Computed values

Y-Au-In-Al compound Y2Au3InAl4 (P-4m2, No. 115) by DFT-r2SCAN → computed band gap in the presence of spin-orbit coupling 0.00 eV